| Crystal | Space group | Theory | Shear modulus [GPa] | Young's modulus [GPa] | Poisson ratio | Density [g/cm³] | Hydrostatic bulk modulus [GPa] | Universal anisotropy index | observed |
|---|---|---|---|---|---|---|---|---|---|
| Ag8InGa2 | C2/m | r²SCAN | 22.2 | 61.7 | 0.39 | 9.68 | 94.3 | 2.8 | - |
| CaZr2Ir3 | P4/mmm | r²SCAN | 40.4 | 110 | 0.36 | 11.8 | 131 | 1.6 | - |
| Mg3PtBi | P2_1/m | r²SCAN | 17.1 | 46.0 | 0.34 | 6.99 | 47.4 | 1.5 | - |
| Zr6Pt7Al16 | Fm-3m | r²SCAN | 93.1 | 234 | 0.25 | 8.26 | 159 | 0.12 | - |
| cadmium(II) oxide | P6_3/mmc | r²SCAN | 25.1 | 70.5 | 0.40 | 6.96 | 120 | 2.2 | CdO (Fm-3m): bulk modulus = 140 GPa; CdO (rock-salt, Fm-3m): density = 8.15 g/cm³ |
| Ca2YRuO6 | Pc | r²SCAN | 66.0 | 172 | 0.30 | 4.82 | 143 | 0.36 | - |
| TiAuAl2 | P4/mmm | r²SCAN | 75.6 | 192 | 0.27 | 7.89 | 137 | 0.08 | - |
| LaInGa | P3m1 | r²SCAN | 44.1 | 106 | 0.21 | 6.64 | 58.6 | 0.45 | - |
| CdZn3S4 | P-43m | r²SCAN | 29.0 | 76.7 | 0.33 | 4.33 | 73.2 | 0.87 | - |
| Sr3ZnPtO6 | R-3c | r²SCAN | 60.0 | 154 | 0.29 | 6.87 | 121 | 0.18 | - |
| C6H18N2O10Te2V2 | P2_1/c | r²SCAN+U+rVV10 | 14.6 | 37.0 | 0.27 | 2.85 | 25.0 | 1.2 | - |
| HfTi2Nb | P4/mmm | r²SCAN | 38.8 | 105 | 0.35 | 8.02 | 115 | 0.10 | - |
| ZnAl14Si | Amm2 | r²SCAN | 33.2 | 88.8 | 0.34 | 3.11 | 90.2 | 0.08 | - |
| Sc4Rh2Ag | R-3m | r²SCAN | 32.8 | 89.1 | 0.36 | 6.04 | 105 | 1.0 | - |
| Mn3Pt4Au | Pmmm | r²SCAN | 80.7 | 212 | 0.31 | 15.6 | 186 | 0.54 | - |
| Ba2Mg3Ag2 | C2/m | r²SCAN | 14.5 | 37.2 | 0.28 | 4.45 | 28.2 | 0.57 | - |